First-principles data

Task: estimate the PBEsol result for Ga2AlN3 in Immm (+1% uniaxial strain along [001], other dimensions held) (remark: doubtful).
Answer: electron band mass 0.28 m_0

Task: estimate the LDA result for MgZnAl4O8 in F-43m (under biaxial strain of +2.25% in the (001) plane).
Answer: electron band mass 0.35 m_0

Task: estimate the r²SCAN result for GeHfO4 in P21.
Answer: electron band mass 0.68 m_0

Q: What does PBEsol give for ferroelectric orthorhombic hafnium oxide?
A: The electron band mass is 1.82 m_0.

Task: estimate the PBEsol+U result for ScCu3In2O6 in C2/m (under uniaxial strain of +1.5% in the [010] direction, other dimensions fixed).
Answer: electron band mass 0.48 m_0

Q: What does PBEsol give for ferroelectric lithium tantalate in R3c (under biaxial strain of -2.4% in the (11-20) plane)?
A: The electron band mass is 0.86 m_0.

Task: estimate the PBE result for BaMgF2Br2 in Cm (at the lattice parameters of BaMgF2Cl2).
Answer: electron band mass 0.87 m_0

Q: What does vdW-DF-cx give for CaSc2HfO6 in R32?
A: The electron band mass is 0.54 m_0.

Q: What does r²SCAN+D3(BJ) give for Si2O3H2 in R-3 (under uniaxial strain of +2.4% in the [0001] direction)?
A: The electron band mass is 1.44 m_0.

Task: estimate the PBEsol result for Li2TaNbO6 in R-3 (under uniaxial strain of -3.6% in the [0001] direction) (remark: doubtful).
Answer: electron band mass 0.62 m_0

Task: estimate the r²SCAN result for rhombohedral LaAlO3 in R-3c (+2.25% uniaxial strain along [11-20]).
Answer: electron band mass 0.66 m_0

Task: estimate the WC result for NbPO5 (niobium oxyphosphate) in C2/c.
Answer: electron band mass 0.84 m_0

Q: What does PBEsol give for GeSi4C5 in I-4m2 (remark: doubtful)?
A: The electron band mass is 0.29 m_0.

Q: What does r²SCAN give for Sr2TiN2Br2 in I4/mmm (at 10 gigapascals)?
A: The electron band mass is 0.67 m_0.

Task: estimate the LAK result for BaPbZr2O6 in Pmm2 (remark: doubtful).
Answer: electron band mass 0.74 m_0

Q: What does PBE give for KLiTa2O6 in Cmmm?
A: The electron band mass is 0.41 m_0.

Q: What does GLLB-SC give for MgZnO2 in P3m1 (-1% biaxial strain in the (10-10) plane)?
A: The electron band mass is 0.33 m_0.

Task: estimate the PBE result for LiBiHf2O6 in I-42m (at 16 gigapascals).
Answer: electron band mass 0.41 m_0

Q: What does PBEsol give for MgSc2GeO6 in P21/c (at 10 gigapascals)?
A: The electron band mass is 1.66 m_0.

Task: estimate the PBE+D3(BJ) result for Al2InGa3As6 in P31m (under biaxial strain of +1.6% in the (0001) plane).
Answer: electron band mass 0.03 m_0

Q: What does PBEsol give for CaVAsO6 in Cm (-0.5% biaxial strain in the (001) plane)?
A: The electron band mass is 4.45 m_0.

Q: What does WC give for Ca3WO6 (tricalcium tungstate) in R-3?
A: The electron band mass is 1.52 m_0.

Task: estimate the TPSS result for KYTi2O6 in P4/mmm (at the lattice parameters of KYHf2O6) (remark: doubtful).
Answer: electron band mass 0.67 m_0

Task: estimate the r²SCAN result for Cs6CuAgO2 in P-6m2 (-0.5% biaxial strain in the (0001) plane).
Answer: electron band mass 0.65 m_0

Q: What does LAK give for ScPbSbBr2 in P-6m2?
A: The electron band mass is 0.42 m_0.

Q: What does PBEsol give for Sr3In3Si2TaO14 in P321?
A: The electron band mass is 0.46 m_0.

Task: estimate the PBE result for Tl2SnSe3 in P-1 (on the lattice of K2SnSe3).
Answer: electron band mass 0.44 m_0

Task: estimate the rSCAN result for ScHf2TaO8 in I-4 (+3% biaxial strain in the (001) plane, other dimensions held).
Answer: electron band mass 1.79 m_0

Task: estimate the GLLB-SC result for BeCd2Se2Te in P3m1.
Answer: electron band mass 0.13 m_0

Task: estimate the PBE result for Ge3Si11 in Imm2.
Answer: electron band mass 0.29 m_0

Task: estimate the PBEsol result for ScInAlN3 in P3m1 (under uniaxial strain of +0.75% in the [11-20] direction) (remark: doubtful).
Answer: electron band mass 0.59 m_0

Q: What does r²SCAN+rVV10 give for CdHgPCl in Pmm2 (under biaxial strain of +1.2% in the (010) plane)?
A: The electron band mass is 0.20 m_0.